Computed values

| crystal | symmetry | case | method | result | experiment |
|---|---|---|---|---|---|
| monoclinic WSnSe<sub>4</sub> | No. 8 | - | r2SCAN+rVV10 | lattice constant a 12.70 Å; lattice constant b 3.461 Å; lattice constant c 6.637 Å; density 7.166 g/cm³; mean distance to the nearest neighbour 2.570 Å; β of the conventional cell 100.7 ° | - |
| rhombohedral Hf<sub>4</sub>Co<sub>2</sub>Cu | No. 166 | -1.2% uniaxial strain parallel to [0001] | r2SCAN meta-GGA | lattice constant a 4.450 Å; lattice constant c 21.03 Å; density 12.37 g/cm³; mean distance to the nearest neighbour 2.621 Å; shortest distance from Co to its first shell of neighbours 2.570 Å; longest distance from Co to its first shell of neighbours 3.089 Å | - |
| tetragonal Pd<sub>3</sub>Ni<sub>3</sub>GeSi<sub>5</sub> | No. 99 | -1.2% uniaxial strain parallel to [110] | r2SCAN meta-GGA | lattice constant a 3.256 Å; lattice constant c 14.71 Å; density 7.544 g/cm³; mean distance to the nearest neighbour 2.360 Å; shortest distance from Ni to its first shell of neighbours 2.273 Å; longest distance from Ni to its first shell of neighbours 2.848 Å | - |
| In6N5As | P31m | -0.8% uniaxial strain along [11-20] | r2SCAN meta-GGA | lattice constant a 6.358 Å; lattice constant c 5.946 Å; density 6.691 g/cm³; mean distance to the nearest neighbour 2.199 Å; shortest distance from As to its first shell of neighbours 2.560 Å; longest distance from As to its first shell of neighbours 2.606 Å | - |
| orthorhombic MnNi<sub>5</sub>Cu<sub>6</sub> | No. 71 | under 3 GPa | r2SCAN meta-GGA | lattice constant a 3.522 Å; lattice constant b 7.103 Å; lattice constant c 10.58 Å; density 9.159 g/cm³; mean distance to the nearest neighbour 2.467 Å; shortest distance from Ni to its first shell of neighbours 2.458 Å | - |
| hexagonal Ga<sub>4</sub>Se<sub>3</sub>S | No. 186 | under 6 GPa | HSE06+D3 | lattice constant a 3.609 Å; lattice constant c 29.80 Å; density 5.414 g/cm³; mean distance to the nearest neighbour 2.377 Å; shortest distance from Ga to its first shell of neighbours 2.319 Å; longest distance from Ga to its first shell of neighbours 2.400 Å | - |
| trigonal MgHg<sub>5</sub>S<sub>2</sub>Te<sub>4</sub> | No. 156 | under biaxial strain of +1.2% in the (0001) plane | r2SCAN meta-GGA | lattice constant a 4.546 Å; lattice constant c 21.74 Å; density 6.835 g/cm³; mean distance to the nearest neighbour 2.721 Å; shortest distance from Te to its first shell of neighbours 2.780 Å; longest distance from Te to its first shell of neighbours 2.859 Å | - |
| rhombohedral In<sub>3</sub>Al<sub>2</sub>P<sub>2</sub>Sb<sub>3</sub> | No. 160 | - | r2SCAN meta-GGA | lattice constant a 4.346 Å; lattice constant c 53.15 Å; density 4.732 g/cm³; mean distance to the nearest neighbour 2.587 Å | - |
| tetragonal Fe<sub>2</sub>Pt<sub>5</sub>Zn | No. 139 | opposite spins on successive (001) layers | r2SCAN meta-GGA | lattice constant a 3.892 Å; lattice constant c 15.18 Å; density 16.64 g/cm³; mean distance to the nearest neighbour 2.663 Å | - |
| trigonal MgMoF<sub>6</sub> | No. 163 | under biaxial strain of +0.8% in the (0001) plane | HSE06 hybrid DFT | lattice constant a 5.109 Å; lattice constant c 9.491 Å; density 3.626 g/cm³; mean distance to the nearest neighbour 1.960 Å; shortest distance from F to its first shell of neighbours 1.954 Å; longest distance from F to its first shell of neighbours 2.004 Å | - |
| MgAl<sub>2</sub>O<sub>4</sub> spinel | No. 227 | - | HSE06 hybrid DFT | lattice constant a 8.079 Å; density 3.584 g/cm³; mean distance to the nearest neighbour 1.919 Å; shortest distance from Al to its first shell of neighbours 1.916 Å; longest distance from Al to its first shell of neighbours 1.916 Å | a = 8.083 Å (face-centred cubic), density 3.57 g/cm³ |
| trigonal PtSSe | No. 156 | - | r2SCAN+D3(BJ) | lattice constant a 3.636 Å; lattice constant c 20.77 Å; density 8.552 g/cm³; mean distance to the nearest neighbour 2.445 Å; shortest distance from Se to its first shell of neighbours 2.485 Å; longest distance from Se to its first shell of neighbours 2.493 Å | - |
| Mo2SSe2Te | P3m1 | +2% biaxial strain in the (0001) plane | r2SCAN+rVV10 | lattice constant a 3.395 Å; lattice constant c 13.05 Å; density 6.492 g/cm³; mean distance to the nearest neighbour 2.542 Å; shortest distance from Se to its first shell of neighbours 2.539 Å; longest distance from Se to its first shell of neighbours 2.561 Å | - |
| monoclinic Cd<sub>5</sub>HgO<sub>6</sub> | No. 12 | under biaxial strain of -0.8% in the (001) plane | r2SCAN meta-GGA | lattice constant a 5.781 Å; lattice constant b 9.991 Å; lattice constant c 5.865 Å; density 8.925 g/cm³; mean distance to the nearest neighbour 2.336 Å; shortest distance from Cd to its first shell of neighbours 2.305 Å | - |
| rhombohedral Hf<sub>2</sub>Zr<sub>2</sub>C<sub>3</sub>O | No. 166 | under 10 GPa | r2SCAN meta-GGA | lattice constant a 3.252 Å; lattice constant c 31.70 Å; density 10.15 g/cm³; mean distance to the nearest neighbour 2.261 Å; shortest distance from O to its first shell of neighbours 2.349 Å; longest distance from O to its first shell of neighbours 2.349 Å | - |
| tetragonal Pd<sub>5</sub>PbAs | No. 123 | under biaxial strain of -0.8% in the (001) plane | r2SCAN meta-GGA | lattice constant a 4.010 Å; lattice constant c 7.279 Å; density 11.55 g/cm³; mean distance to the nearest neighbour 2.595 Å; shortest distance from As to its first shell of neighbours 2.499 Å; longest distance from As to its first shell of neighbours 2.499 Å | - |